First-principles data

crystal; system; method; remark; result
Zr on Se's site in free-standing monolayer 1T-ZrSe2; -; HSE; "the same atoms are lower as another defect; such values missed their lab check"; "(2+/+) thermodynamic transition level above the valence band edge 0.72 eV; (2+/+) thermodynamic transition level below the conduction band edge 0.49 eV; (+2/+1) transition level referenced to vacuum -5.46 eV"
hydroxylated monoclinic ZrO2(-111), with 4.5 bridging OH per nm²; "surface O atom (bonded to 2 H and Zr; donating an H bond to S; 0.5 Å above the adsorbate-free surface's top heavy atom) beside reacted MeSH (split into CH3S (on Zr) and H (on O)), coverage 0.75 per nm²"; r2SCAN+rVV10; other products may be lower; "shortest O-H bond distance 0.96 Å; O-H bond length (max) 1.03 Å; r(O-Zr) 2.26 Å; H-to-acceptor separation in the H bond donated to sulfur 1.94 Å"
a-In-Ga-O (cation ratio In:Ga = 1:1); "O atom (neighbours Ga at 1.83 Å (which has 4 O), Ga at 1.92 Å (3 O), In at 2.14 Å (4 O); 2.86 Å from the defect) at an O vacancy (charge +1; the missing O was bonded to 3 Ga; nearest metals Ga at 1.9 Å, Ga at 2.2 Å, Ga at 2.2 Å, Ga at 3.3 Å and In at 3.3 Å)"; r²SCAN; "not checked against measurements; a learned potential made the glass; it may ionize in a larger cell; this form is never the stable one in HSE06"; "¹⁷O isotropic hyperfine coupling constant -83.0 MHz; smallest-magnitude principal value of the ¹⁷O hyperfine tensor -76.0 MHz; oxygen-17 principal hyperfine parameter A of intermediate magnitude -76.0 MHz; ¹⁷O hyperfine tensor eigenvalue of greatest magnitude -97.0 MHz"
reaction AlH(N(CH3)2)2* → Al(N(CH3)2)2* + H* on Al-terminated Al3Ti(110); -; harmonic transition-state theory on optB88-vdW//rev-vdW-DF2; the same calculation in rev-vdW-DF2 missed its lab check on barriers; "base-10 logarithm of the forward reaction rate constant in s⁻¹ at 200 °C 8.9; base-10 logarithm of the forward reaction rate constant in s⁻¹ at 300 °C 9.8; base-10 logarithm of the forward reaction rate constant in s⁻¹ at 400 °C 10.4; base-10 logarithm of the per-site reverse rate constant in s⁻¹ at 300 °C and unit coverages 10.5; log10 γ at 300 °C, γ = reaction probability per gas-surface collision 0.0"